Calculated properties

| Formula | Space group | Case | Theory | Remark | Result | observed |
|---|---|---|---|---|---|---|
| AuGaAl | - | (110) film, about 11 Å thick, with In for the outermost Al | WC | - | work function 4.4 eV | - |
| MoSTe | P3m1, no. 156 | - | rev-vdW-DF2 | - | lattice parameter along the a axis 3.349 angstrom; cell length c 26.41 angstrom | - |
| CuZnO2 | P3m1 | Y substituting for Cu, 11.1% Y | PBE | doubtful | electronic DOS in a window of about ±0.4 eV centered on the Fermi energy 0.587 states/eV per atom | - |
| Ni3Fe | - | slab model of the (111) surface, about 10 Å thick, with cobalt in place of the outermost nickel | PBE | - | mean distance to the closest neighbouring atom 2.472 angstrom; vertical height h between the lowest and highest atoms 8.145 angstrom; substituent–host nearest-neighbor distance in the film 2.449 angstrom | - |
| TiO2 | P3121, no. 152 | neutral missing titanium atom, calculated in a cell of 27 atoms | PBE0 | doubtful | computed maximum bandgap in the neighbourhood of the Fermi energy 1.756 eV | TiO2 (TiO2(B)): band gap 3.0 eV (n-type) |
| InTe | I4/mcm, no. 140 | tellurium-site bromine, on 1 of 16 sublattice sites | optB88-vdW | doubtful: it includes the strain energy of another functional's geometry | substitutional energy -0.4 eV | - |
| K2Sb2ZrS6 | P-3, no. 147 | neutral antisite sulfur on the antimony sublattice, calculated in a cell of 33 atoms | PBE | - | net μ_spin per cell 1 Bohr magnetons; largest local spin magnetic moment μ_spin 0.170 Bohr magnetons | - |
| CoNiAg2Cu4 | Pm, no. 6 | - | EAM (force field) | - | mixing energy relative to CoAgCu2 and NiAgCu2 in the P3m1 structure 0.204 meV atom⁻¹ | - |
| InSb3Se4TeS | - | two-dimensional (2D) nanosheet | PBE | doubtful | ionization energy 5.2 eV | - |
| GaBP2 | R3m, no. 160 | - | PBEsol | - | speed of sound (shear waves, polycrystal) 4.626 km s⁻¹; Debye temperature from elastic constants 608.7 K | - |
| GaAl3Sb3As | Pm, no. 6 | - | PBEsol | - | atomic volume 27 A^3/atom | - |
| BiSbTe3 | - | two-dimensional (2D) nanosheet | PW91 | - | ionization energy 5.0 eV | - |
| InAl2P2As (100) | Imm2, no. 44 | 6.0 Å thick film | PBEsol | - | E_surf 0.9 J m⁻² | - |
| SnSi2Ge | P3m1 | - | PBEsol | - | Γ-point frequency of the computational cell's topmost phonon branch 379.9 1/cm; mixing energy relative to SnSi3 and SnGe3 in the P3m1 structure 19.36 meV atom⁻¹ | - |
| Cd3HgTe4 | P-43m | - | PET-MAD-S 1.6 (machine-learned potential) | - | atomic volume 35 A^3/atom | - |
| yuanjiangite (AuSn) | - | (10-10) face, 15.0 Å thick film | PBEsol | - | work function 4.3 eV | - |